Formula, Symmetry, Case, Functional, Result, measured
monoclinic Dy3 S7 Sc2, "C2/m, no. 12", -, r²SCAN, mass density 5.24 g/cm^3; decomposition energy (negative if stable) 10 meV per atom; N(E_F) 0.11 per eV per atom, -
breyite (CaSiO3), -, -, r2SCAN+rVV10, mass density 3.13 g/cm^3; decomposition energy (negative if stable) 8 meV per atom; cohesive energy (E_coh) 6.41 eV/atom, "density = 2.915 g/cm³ (wollastonite, triclinic)"
orthorhombic Pd4 Sb1 Si1, "Pnma, no. 62", -, r²SCAN, mass density 9.90 g/cm^3; decomposition energy (negative if stable) 44 meV per atom; cohesive energy (E_coh) 4.46 eV/atom; N(E_F) 0.36 per eV per atom, -
Ni3Mo2O8(TeO3), C2/m, -, r2SCAN+U, mass density 5.40 g/cm^3; decomposition energy (negative if stable) -4 meV per atom, -
hexagonal Mg1 Mo1 N2, "P63/mmc, no. 194", -, r²SCAN, mass density 6.38 g/cm^3; decomposition energy (negative if stable) -217 meV per atom; cohesive energy (E_coh) 5.30 eV/atom, -
GdVO4, I41/amd, -, r²SCAN, mass density 5.48 g/cm^3; decomposition energy (negative if stable) -211 meV per atom; cohesive energy (E_coh) 6.59 eV/atom, "density = 5.48 g/cm³ (zircon, single crystal)"
orthorhombic Fe1 Mn2 Pb3, "Cmmm, no. 65", -, r²SCAN, mass density 9.80 g/cm^3; decomposition energy (negative if stable) 171 meV per atom; cohesive energy (E_coh) 3.09 eV/atom; N(E_F) 0.42 per eV per atom, -
TmCo6Si4, P-6m2, -, r²SCAN, mass density 8.03 g/cm^3; decomposition energy (negative if stable) 2 meV per atom; N(E_F) 0.46 per eV per atom, -
Ni2Te4Br, R-3m, -, r2SCAN+rVV10, mass density 7.14 g/cm^3; decomposition energy (negative if stable) 17 meV per atom; cohesive energy (E_coh) 3.33 eV/atom; N(E_F) 0.23 per eV per atom, -
orthorhombic Ba1 Bi2 O9 Ta2, "Cmc21, no. 36", -, r²SCAN, mass density 8.82 g/cm^3; decomposition energy (negative if stable) -1 meV per atom; cohesive energy (E_coh) 5.98 eV/atom, -
cubic N8 Sc7 Zr1, "P-43m, no. 215", no spin, r²SCAN, mass density 4.70 g/cm^3; cohesive energy (E_coh) 6.69 eV/atom; N(E_F) 0.103 per eV per atom, -
monoclinic Au3 Ca1 Sn2, "C2/m, no. 12", -, r²SCAN, mass density 10.87 g/cm^3; decomposition energy (negative if stable) 24 meV per atom; cohesive energy (E_coh) 3.59 eV/atom; N(E_F) 0.31 per eV per atom, -
triclinic C16 Ta8 V1 Zr7, "P-1, no. 2", no spin, r²SCAN, mass density 10.26 g/cm^3; cohesive energy (E_coh) 8.02 eV/atom; N(E_F) 0.323 per eV per atom, -
hexagonal S1 Zn1, "P6222, no. 180", -, r2SCAN+rVV10, mass density 4.61 g/cm^3; decomposition energy (negative if stable) 170 meV per atom; cohesive energy (E_coh) 3.18 eV/atom, "S1 Zn1 (phase not stated): density = 4.1 g/cm³, cohesive energy = 3.18 eV per atom (printed per chemical bond, four bonds per atom pair)"
orthorhombic B3 Nb1 Sc1, "Cmcm, no. 63", -, r²SCAN, mass density 5.38 g/cm^3; decomposition energy (negative if stable) 26 meV per atom; cohesive energy (E_coh) 6.67 eV/atom; N(E_F) 0.29 per eV per atom, -
Li3CuO3, P42/mnm, -, r2SCAN+U, mass density 3.29 g/cm^3; decomposition energy (negative if stable) -32 meV per atom, "density = 3.17 g/cm³ (Li3AuO3 type, powder)"
trigonal N3 Sc1 Zr2, "P-3m1, no. 164", no spin, r²SCAN, mass density 6.30 g/cm^3; cohesive energy (E_coh) 7.00 eV/atom; N(E_F) 0.258 per eV per atom, -
ScMoN2, P63/mmc, -, r²SCAN, mass density 6.71 g/cm^3; decomposition energy (negative if stable) 131 meV per atom; cohesive energy (E_coh) 6.04 eV/atom; N(E_F) 0.76 per eV per atom, -
tetragonal Ac1 Fe1 N2, "P4/nmm, no. 129", -, r2SCAN+rVV10, mass density 8.94 g/cm^3; decomposition energy (negative if stable) 142 meV per atom; cohesive energy (E_coh) 5.44 eV/atom; N(E_F) 0.01 per eV per atom, -
PtZn4, I4/m, -, r²SCAN, mass density 10.86 g/cm^3; decomposition energy (negative if stable) 25 meV per atom; cohesive energy (E_coh) 2.66 eV/atom; N(E_F) 0.21 per eV per atom, -
BaLa2PdO5, P4/mbm, -, r²SCAN, mass density 7.09 g/cm^3; decomposition energy (negative if stable) -27 meV per atom; cohesive energy (E_coh) 6.03 eV/atom, -
tetragonal Mo1 N1 Zr1, "P4/nmm, no. 129", -, PBEsol, mass density 8.45 g/cm^3; decomposition energy (negative if stable) 27 meV per atom; N(E_F) 0.43 per eV per atom, -
hexagonal Bi1 Sc2 Te1, "P63/mmc, no. 194", -, r2SCAN+rVV10, mass density 6.78 g/cm^3; cohesive energy (E_coh) 4.48 eV/atom; N(E_F) 0.654 per eV per atom, -
WN2, Fd-3m, -, r²SCAN, mass density 4.58 g/cm^3; decomposition energy (negative if stable) 166 meV per atom; cohesive energy (E_coh) 6.15 eV/atom, WN2 (phase not stated): density = 7.7 g/cm³ (298 K)
hexagonal Cu2 Pt3 Sr1, "P6/mmm, no. 191", -, PBEsol, mass density 12.97 g/cm^3; decomposition energy (negative if stable) -3 meV per atom; N(E_F) 0.55 per eV per atom, -
dolerophanite (Cu2O(SO4)), -, -, r²SCAN, mass density 4.17 g/cm^3; decomposition energy (negative if stable) 17 meV per atom; cohesive energy (E_coh) 4.21 eV/atom, "density = 4.16 g/cm³ (dolerophanite, single crystal, calculated from X-ray cell)"
tetragonal Ge1 Te4 Zn2, "I-42m, no. 121", -, r2SCAN+rVV10, mass density 5.59 g/cm^3; decomposition energy (negative if stable) 17 meV per atom; cohesive energy (E_coh) 2.78 eV/atom, -
rhombohedral Fe2 Mg1 O24 P6 Ti2 Zn1, "R3, no. 146", -, r2SCAN+U, mass density 3.32 g/cm^3; decomposition energy (negative if stable) 8 meV per atom, -
orthorhombic C2 K2 O4, "Pbam, no. 55", -, r²SCAN, mass density 2.43 g/cm^3; decomposition energy (negative if stable) 33 meV per atom; cohesive energy (E_coh) 5.22 eV/atom, -
monoclinic Cd1 O3 Zn2, "Cc, no. 9", -, r²SCAN, mass density 6.15 g/cm^3; decomposition energy (negative if stable) 47 meV per atom; cohesive energy (E_coh) 3.55 eV/atom, -
tetragonal As4 Cd1 Ge2 Zn1, "I-4, no. 82", -, r²SCAN, mass density 5.41 g/cm^3; decomposition energy (negative if stable) 10 meV per atom; cohesive energy (E_coh) 2.90 eV/atom, -
YZrFe4, F-43m, -, r²SCAN, mass density 7.09 g/cm^3; decomposition energy (negative if stable) 34 meV per atom; cohesive energy (E_coh) 4.82 eV/atom; N(E_F) 0.31 per eV per atom, -